* γ-titanium aluminide [P4/mmm]: WC volume 15.8 Å³/atom
* YIr2Zn [R3m], same cell size and shape as YCo2Zn: optB86b-vdW mean density of states in a window of roughly ±0.2 eV centred on EF 0.919 states/eV per atom, mean Fermi velocity ⟨vF⟩ 2.637 10⁵ m/s